Pb2SnTiO6 in R3m; DFT (r2SCAN); hole effective mass (harmonic mean over directions) 0.781 m_e